First-principles data

gaseous SnF(OH)3 (name: fluorotrihydroxotin) was studied in binary-encounter-Bethe (BEB) theory on G0W0 levels//ωB97X-D3(BJ) (remark: not checked against measurements), where its electron energy at the ionization cross section maximum equals 94 eV. Within binary-encounter-Bethe (BEB) theory on G0W0 levels//ωB97X-D3(BJ), gaseous ZnCl2 (name: zinc dichloride) (remark: not checked against measurements) is found to have an electron energy at the ionization cross section maximum of 76 eV. gaseous SnH2(iPr) (name: dihydrido(isopropyl)tin) was studied in binary-encounter-Bethe (BEB) theory on G0W0 levels//ωB97X-D3(BJ) (remark: not checked against measurements), where its electron energy at the ionization cross section maximum equals 63 eV. Within binary-encounter-Bethe (BEB) theory on G0W0 levels//ωB97X-D3(BJ), gaseous AlHEt (name: ethylhydridoaluminium) (remark: not checked against measurements) is found to have an electron energy at the ionization cross section maximum of 61 eV. Within binary-encounter-Bethe (BEB) theory on G0W0 levels//ωB97X-D3(BJ), gaseous GeF(NH2)2 (name: diamidofluorogermanium) (remark: not checked against measurements) is found to have an electron energy at the ionization cross section maximum of 80 eV. Within binary-encounter-Bethe (BEB) theory on G0W0 levels//ωB97X-D3(BJ), gaseous AlMe2(SiMe3) (name: dimethyl(trimethylsilyl)aluminium) (remark: not checked against measurements) is found to have an electron energy at the ionization cross section maximum of 65 eV. Within binary-encounter-Bethe (BEB) theory on G0W0 levels//ωB97X-D3(BJ), gaseous AlMeCl2 (name: dichloro(methyl)aluminium) (remark: not checked against measurements) is found to have an electron energy at the ionization cross section maximum of 67 eV. Within binary-encounter-Bethe (BEB) theory on G0W0 levels//ωB97X-D3(BJ), gaseous AsH2(NH2) (name: aminoarsine) (remark: not checked against measurements) is found to have an electron energy at the ionization cross section maximum of 65 eV. gaseous BMe(OH2) (name: aqua(methyl)boron) was studied in binary-encounter-Bethe (BEB) theory on G0W0 levels//ωB97X-D3(BJ) (remark: not checked against measurements), where its electron energy at the ionization cross section maximum equals 75 eV. gaseous SbCl2(OtBu) (name: (tert-butoxo)dichloroantimony) was studied in binary-encounter-Bethe (BEB) theory on G0W0 levels//ωB97X-D3(BJ) (remark: not checked against measurements), where its electron energy at the ionization cross section maximum equals 71 eV. gaseous GeMe3(NC4H8) (name: trimethyl(pyrrolidino)germane) was studied in binary-encounter-Bethe (BEB) theory on G0W0 levels//ωB97X-D3(BJ) (remark: not checked against measurements), where its electron energy at the ionization cross section maximum equals 70 eV. Within binary-encounter-Bethe (BEB) theory on G0W0 levels//ωB97X-D3(BJ), gaseous HOCl (name: hypochlorous acid) (remark: not checked against measurements) is found to have an electron energy at the ionization cross section maximum of 82 eV. Within binary-encounter-Bethe (BEB) theory on G0W0 levels//ωB97X-D3(BJ), gaseous Se2 (name: diselenium) (remark: not checked against measurements) is found to have an electron energy at the ionization cross section maximum of 54 eV. Within binary-encounter-Bethe (BEB) theory on G0W0 levels//ωB97X-D3(BJ), gaseous Sn(NH2)2 (name: diamidotin) (remark: not checked against measurements) is found to have an electron energy at the ionization cross section maximum of 64 eV. Within binary-encounter-Bethe (BEB) theory on G0W0 levels//ωB97X-D3(BJ), gaseous SnCl3(NC4H8) (name: trichloro(pyrrolidino)tin) (remark: not checked against measurements) is found to have an electron energy at the ionization cross section maximum of 70 eV. Within binary-encounter-Bethe (BEB) theory on G0W0 levels//ωB97X-D3(BJ), gaseous AlS (name: aluminium monosulfide) (remark: not checked against measurements) is found to have an electron energy at the ionization cross section maximum of 50 eV. Within binary-encounter-Bethe (BEB) theory on G0W0 levels//ωB97X-D3(BJ), gaseous B(NH2) (name: amidoboron) (remark: not checked against measurements) is found to have an electron energy at the ionization cross section maximum of 69 eV. Within binary-encounter-Bethe (BEB) theory on Hartree-Fock orbitals with an ωB97M-V threshold, gaseous Si(OMe)3(acac) (name: (acetylacetonato)trimethoxysilane) (remark: not checked against measurements) is found to have an electron energy at the ionization cross section maximum of 85 eV. Within binary-encounter-Bethe (BEB) theory on G0W0 levels//ωB97X-D3(BJ), gaseous GeH(SiH3) (name: hydrido(silyl)germanium) (remark: not checked against measurements) is found to have an electron energy at the ionization cross section maximum of 52 eV. Within binary-encounter-Bethe (BEB) theory on G0W0 levels//ωB97X-D3(BJ), gaseous SbCl4 (name: antimony tetrachloride) (remark: not checked against measurements) is found to have an electron energy at the ionization cross section maximum of 66 eV. gaseous In(OAc)3 (name: tris(acetato)indium) was studied in binary-encounter-Bethe (BEB) theory on G0W0 levels//ωB97X-D3(BJ) (remark: not checked against measurements), where its electron energy at the ionization cross section maximum equals 90 eV. Within binary-encounter-Bethe (BEB) theory on G0W0 levels//ωB97X-D3(BJ), gaseous InMe(nBu) (name: butyl(methyl)indium) (remark: not checked against measurements) is found to have an electron energy at the ionization cross section maximum of 70 eV. gaseous BCl2(NC4H8) (name: dichloro(pyrrolidino)borane) was studied in binary-encounter-Bethe (BEB) theory on Hartree-Fock orbitals with an ωB97M-V threshold (remark: not checked against measurements), where its electron energy at the ionization cross section maximum equals 76 eV. Within binary-encounter-Bethe (BEB) theory on G0W0 levels//ωB97X-D3(BJ), gaseous Te(SH)2 (name: bis(sulfanyl)tellurium) (remark: not checked against measurements) is found to have an electron energy at the ionization cross section maximum of 56 eV. gaseous Zn(OH) (name: hydroxozinc) was studied in binary-encounter-Bethe (BEB) theory on G0W0 levels//ωB97X-D3(BJ) (remark: not checked against measurements), where its electron energy at the ionization cross section maximum equals 94 eV. gaseous Si(OMe)(OEt) (name: ethoxo(methoxo)silicon) was studied in binary-encounter-Bethe (BEB) theory on G0W0 levels//ωB97X-D3(BJ) (remark: not checked against measurements), where its electron energy at the ionization cross section maximum equals 76 eV. Within binary-encounter-Bethe (BEB) theory on G0W0 levels//ωB97X-D3(BJ), gaseous MeOH (name: methanol) (remark: not checked against measurements) is found to have an electron energy at the ionization cross section maximum of 84 eV. gaseous Sb(tBu)Cl2 (name: (tert-butyl)dichloroantimony) was studied in binary-encounter-Bethe (BEB) theory on G0W0 levels//ωB97X-D3(BJ) (remark: not checked against measurements), where its electron energy at the ionization cross section maximum equals 68 eV. Within binary-encounter-Bethe (BEB) theory on G0W0 levels//ωB97X-D3(BJ), gaseous BMe2F (name: fluorodimethylborane) (remark: not checked against measurements) is found to have an electron energy at the ionization cross section maximum of 82 eV. Within binary-encounter-Bethe (BEB) theory on G0W0 levels//ωB97X-D3(BJ), gaseous InMe(dmp) (name: (3-dimethylaminopropyl)(methyl)indium) (remark: not checked against measurements) is found to have an electron energy at the ionization cross section maximum of 72 eV. Within binary-encounter-Bethe (BEB) theory on G0W0 levels//ωB97X-D3(BJ), gaseous 2-C5F8 (name: octafluoro-2-pentyne) (remark: not checked against measurements) is found to have an electron energy at the ionization cross section maximum of 113 eV. Within binary-encounter-Bethe (BEB) theory on G0W0 levels//ωB97X-D3(BJ), gaseous ZnMe2(SMe2) (name: (dimethyl sulfide)dimethylzinc) (remark: not checked against measurements) is found to have an electron energy at the ionization cross section maximum of 76 eV.